Computed values

Formula & Symmetry & System & Method & ⟨d(Al–N)⟩ over 2 N neighbors of the defect Al [angstrom] \\
\hline
β-Si3N4 & #176 & Si–Al defect pair (Si_N–Al_Si), C1-symmetric defect with net charge +2 & RPBE at r²SCAN's lattice & 1.815 \\